RhZr<sub>2</sub>Mg (P4mm), neutral V<sub>Rh</sub>, 32-atom cell | DFT (PBEsol) | density of states within about 0.4 eV of the Fermi level 0.629 states/eV per atom
VIr3 (Pm-3m), Au substituting for Ir, 1 in 24 | SG4 | density of states within about 0.4 eV of the Fermi level 0.741 states/eV per atom
SnMo<sub>3</sub>S<sub>6</sub>Se<sub>2</sub> (P3m1), neutral V<sub>S</sub> (site 6 of 6), 36-atom cell | DFT (r2SCAN) | density of states within about 0.4 eV of the Fermi level 0.116 states/eV per atom
Nb3CrAl2C2 (P3m1) | r2SCAN+SOC | density of states within about 0.4 eV of the Fermi level 0.444 states/eV per atom
ordered Hf<sub>0.5</sub>Ti<sub>0.5</sub>Al<sub>2</sub> (F-43m), neutral Ti<sub>Hf</sub>, 48-atom cell | rVV10 | density of states within about 0.4 eV of the Fermi level 0.454 states/eV per atom
AuCo<sub>3</sub>Sb<sub>12</sub> (R-3), neutral Co<sub>Sb</sub> (next to 2 Co), 32-atom cell | MS-B86bl | density of states within about 0.4 eV of the Fermi level 0.348 states/eV per atom | spin polarisation near the Fermi level -0.60 % | net spin moment of the cell 2.314 μB | largest spin moment on one atom 1.946 μB
B20 nickel monosilicide, Pd<sub>Si</sub>, 1 in 16 | DFT (r2SCAN) | density of states within about 0.4 eV of the Fermi level 0.297 states/eV per atom
MnCo2Al (Fm-3m), Sn substituting for Mn, 1 in 8 | DFT (PBEsol) | density of states within about 0.4 eV of the Fermi level 0.618 states/eV per atom | spin polarisation near the Fermi level 66.29 % | net spin moment of the cell 29.05 μB | largest spin moment on one atom 2.733 μB